| compound | case | method | remark | result |
|---|---|---|---|---|
| reaction MoH(EtCp)* → MoH* + (EtCp)* on Mo(110) | - | harmonic transition-state theory on r2SCAN+rVV10//rev-vdW-DF2 | the same calculation in rev-vdW-DF2 missed its lab check on barriers; an adsorbate's ring lies on the surface, and has nearly left its metal; the saddle has no imaginary mode on a rigid slab | lg(k_fwd/s⁻¹) at 200 °C 7.4; lg(k_fwd/s⁻¹) at 300 °C 8.4; lg(k_fwd/s⁻¹) at 400 °C 9.1 |
| C on Si's site with added H near the interface of SiO2 on Si0.75Ge0.25(001) strained to Si | 3.5 Å into the Si0.75Ge0.25 from interface 1 | DFT-r2SCAN | one site in one model; one charge is only metastable; the same calculation in HSE06 missed its lab check | energy of the +1/0 transition level relative to the valence-band edge of Si0.75Ge0.25 -0.39 eV |
| Mg-doped polar orthorhombic ZrO2 (Pca2₁) with Mg on 6.25% of cation sites and charge-compensating vacancies on 3.12% of O sites | clamped to the polar phase's (001) plane at +2% biaxial strain, in its own lowest orientation, one quasi-random Zr30Mg2O62 cell | r2SCAN+rVV10 | not checked against measurements | minimum pseudocubic lattice parameter 5.011 angstrom; second-longest pseudocubic lattice parameter 5.168 angstrom; longest pseudocubic lattice parameter 5.344 angstrom |
| nitrogen on the oxygen site near the interface of a-Al2O3 on a-In3GaZn2O8 | 5.3 Å into the amorphous Al2O3 from interface 1, at a site bonded to 4 Al | DFT-r2SCAN | one site in one model; one charge is only metastable; the same calculation in HSE06 missed its lab check | thermodynamic transition level ε(0/-1) relative to the valence band maximum of amorphous In3GaZn2O8 1.20 eV |
| bare Cu(100) | C atom (in CH3In; bonded to 3 H and In) of reacted InMe3 (split into CH3In (on Cu) and 2 × CH3 (on Cu)), coverage 0.99 per nm² | RPBE ΔSCF on r2SCAN+rVV10 geometries | its lab check passed, but had no case like this; other products may be lower; a charge-transfer final state, so the main line may lie higher | C 1s BE (vs. EF, one-point calibration to experiment) 283.91 eV |
| amorphous In-Zn mixed oxide with a molar In-to-Zn ratio of 1:3 | O atom (of a hydroxyl; neighbours Zn at 2.00 Å (which has 4 O), Zn at 2.08 Å (4 O), Zn at 2.10 Å (4 O); H at 0.972 Å; 0.97 Å from the defect) at interstitial H (charge -1; as a hydroxyl; nearest metals In at 2.5 Å, Zn at 2.5 Å, Zn at 2.6 Å, Zn at 2.6 Å and Zn at 2.7 Å) | r2SCAN ΔSCF | a learned potential made the glass; it may ionize in a larger cell; metals trap two of the electrons, and in HSE06 such forms are almost never as stable as charge +1; includes a lasting rearrangement of the glass; without the cell's charged background, about 0.2 eV higher per unit of positive charge | O 1s chemical shift in binding energy, referenced to the average of all O sites in the defect-free film 1.63 eV |
| non-crystalline In–Ga–Zn oxide with [In]:[Ga]:[Zn] = 3:1:1 | Ga atom (bonded to 4 O; 3.13 Å from the defect) at interstitial H (charge -1; as a hydroxyl; nearest metals Ga at 2.4 Å, Zn at 2.5 Å, In at 2.6 Å, In at 2.8 Å and In at 2.9 Å) | HSE06 on r2SCAN geometries | such values missed their lab check; a learned potential made the glass; it may ionize in a larger cell; metals trap two of the electrons, and in HSE06 such forms are almost never as stable as charge +1; includes a lasting rearrangement of the glass | ⁷¹Ga C_Q -12.8 MHz |
| non-crystalline In–Ga–Zn oxide with [In]:[Ga]:[Zn] = 5:1:3 | O atom (neighbours In at 2.08 Å (which has 5 O), In at 2.09 Å (5 O), Zn at 2.13 Å (3 O), In at 2.45 Å (6 O); 3.12 Å from the defect) at an O vacancy holding two H (charge 0; as two H on metals; the missing O was bonded to 2 In and 2 Zn; nearest metals In at 2.1 Å, Zn at 2.3 Å, In at 2.4 Å, Zn at 2.6 Å and Zn at 3.7 Å) | DFT-r2SCAN | such values missed their lab check; a learned potential made the glass | electric quadrupole coupling constant C_Q of the O-17 nucleus 3.31 MHz; asymmetry ηQ of the quadrupole coupling tensor 0.25 |